First-principles data

Compound	Symmetry	Case	Theory	Remark	Principal ²⁷Al hyperfine value (smallest in size) [MHz]	Principal ²⁷Al hyperfine value (middle in size) [MHz]	Principal ²⁷Al hyperfine value (largest in size) [MHz]
wurtzite AlN	P63mc	S on N's site next to Zr on Al's site, charge +1, spin 1/2, about Cs symmetry, nucleus: Al with 4 N at 1.86 to 1.90 Å, 3.23 Å from the atom with the most spin, mean of 2 alike	HSE06	the isotropic part lacks core polarization	5.34	5.87	8.17